Crystal  System  Functional  Remark  Mean effective coordination number of Y  Mean bond length of Y [Å]  Mean Bader charge of Y [e]  Shortest distance from Y to H [Å]  Mean change in the bond vectors far from the dopants [Å]
a free-standing (001) film of 6 cation layers cut from polar orthorhombic (Pca21) Hf0.5Zr0.5O2  polar axis c, Hf and Zr in alternate planes, 1×2 cell, with 2 × (OH⁻ added on the positive face and H⁺ added on the negative face), doped with 1 Y for Hf and 1 interstitial H per 53 Å² cell, dopants in the middle layers  r2SCAN+rVV10  not checked against measurements  6.7  2.273  2.25  2.85  0.04